RhAl [Pm-3m], free-standing (111) nanofilm (thickness 0.43 nm), 5-atomic-layer slab with two Al-terminated surfaces by PBEsol on rescaled r²SCAN geometries => density of states at the Fermi level 0.474 states/(eV atom)
5-fold site on the ScF3(100) surface, reaction Sc* + 3 F* + 3 CH3COOH(g) → Sc vacancy + Sc(CH3COO)3(g) + 3 HF(g) at a top Sc atom (originally bonded to 5 F), surface area of 1.62 nm² per cell by ωB97M-V//r²SCAN+rVV10 (remark: r2SCAN+rVV10 missed its lab check on which materials etch; includes a rearrangement of the surface; the vacancy's form may be peculiar to r2SCAN+rVV10) => energy change of the overall reaction per etched atom 4.83 eV
Al [Fm-3m], atomic O adsorbate on the (111)-oriented surface, unreconstructed vicinal (332) surface, close-packed B-type steps (triangular microfacet), terrace width 13.1 Å, one O atom per 8.5 Å of step length by RPBE on rescaled PBEsol geometries (remark: the same calculation in r2SCAN+rVV10 missed its lab check; the binding is too near zero to tell its sign) => step binding energy (most stable step site vs. most stable terrace site, positive if the step is favored) -0.02 eV, change in step energy per unit length on moving O from the terrace to the step 2 meV/Å, log10 enrichment factor of the preferred step site over the preferred terrace site from dilute-limit Boltzmann statistics at 25 °C -0.3, log10 enrichment factor of the preferred step site over the preferred terrace site from dilute-limit Boltzmann statistics at 200 °C -0.2, log10 enrichment factor of the preferred step site over the preferred terrace site from dilute-limit Boltzmann statistics at 400 °C -0.1
reaction of H3PO4 with Zn(OH)(H2O)2–TeH (model compound for ZnTe) that cleaves the Zn–Te linkage in aqueous solution, plus 3 explicit H2O, etchant conc. 1 M, route beginning with attachment of the incoming group to the metal by ωB97M-V/SMD//B3LYP-D4 (remark: this method missed its lab check; includes the metal's uptake of water; the metal may hold too few waters) => ΔG(separated reactants → reactant complex) at 25 °C -38.2 kJ/mol, ΔG‡(TS1) vs. separated reactants (Zn–O formation, 25 °C) -18.0 kJ/mol, ΔG(INT) relative to isolated reactants (bond unbroken, new metal-bound group other than H₂O, T = 25 °C) -54.5 kJ/mol, ΔG‡(TS2) with respect to the separated reactants for Zn–Te bond scission at 25 °C -9.7 kJ/mol, product-complex free energy at 25 °C, referenced to the free reactants -26.8 kJ/mol
the reaction SiH4* → SiH3* + H* on Si-terminated C54-TiSi2(111) precovered with 10.3 CH3 per nm², 1.36 nm² cell by harmonic transition-state theory on RPBE//rev-vdW-DF2 (remark: the layer has a lower arrangement that the search missed; the surface itself rearranges; may include a further rebuilding of the surface) => decadic logarithm of the reactive sticking coefficient at 300 °C in the absence of blocking by the layer -16.2
4H-SiC, pair made of Be on the Si site and Sc on the Si site, lowest formation energy configuration for each q by DFT-HSE06 (remark: not checked against measurements) => (0/1−) thermodynamic transition level above the valence band edge 0.45 eV, pressure derivative of the (0/-1) level position above the valence-band maximum -20 meV/GPa, pressure derivative of the (0/-1) level depth below the conduction-band minimum 22 meV/GPa
V_As near the HfO2/GaAs(110) interface, IF 1, upper (110) GaAs face against HfO2, depth 7.1 Å in GaAs, NN: 4 Ga by TASK (remark: one site in one model; the defect moves or rebonds away from this site; the same calculation in HSE06 missed its lab check) => -1/-3 CTL relative to the GaAs VBM 0.84 eV
interstitial Ir atom in organosilicate glass (SiCOH) with CH3:Si = 1:1, net charge 0, mean of per-cell minimum-energy sites by r²SCAN+rVV10 on r²SCAN geometries (remark: not checked against measurements; the glass is a bond-switching model) => solution energy referenced to bulk Ir 4.05 eV, solution energy relative to a free iridium atom -3.52 eV